DFT results

compound & space group & system & functional & remark & result \\
\hline
ThPa3NbV4Si3O28 & No. 1 & - & r²SCAN & - & volume 19.1 Å³/atom \\
GeSi2O6(001) & No. 5 & - & r²SCAN+rVV10 & - & semilocal electron affinity 3.35 eV; semilocal ionisation energy 8.86 eV \\
Sc3Ni5B2(110) & No. 127 & - & r²SCAN & - & surface energy 2.02 J/m2 \\
Ba2La2Bi3 & R-3m & - & r²SCAN & - & energy of formation -1.11 eV/atom \\
TlSr2ScV2O10 & No. 2 & - & B3LYP & - & energy of formation -2.83 eV/atom \\
CsCu4As2 & R-3m & - & r²SCAN+rVV10 & - & net moment 0.00 μB/atom \\
Mg6Zr2C & No. 166 & - & r²SCAN & - & net moment 0.00 μB/atom \\
MgInAl2AsSe4 & No. 1 & - & r²SCAN+rVV10 & - & shear modulus 22 GPa; Young's modulus 55 GPa \\
RbCa7W7ReO32 & No. 81 & - & r²SCANh & - & net moment 0.00 μB/atom \\
Ca3MoO6 & P21/c & neutral O vacancy & r²SCAN & unsure & change of the net moment by a vacancy 0.00 μB \\
TlNbO3(100) & No. 38 & - & r²SCAN & - & surface energy 0.58 J/m2 \\
Ag16Cd7PdGe8S32 & No. 1 & - & r²SCANh & - & computed band gap 1.12 eV \\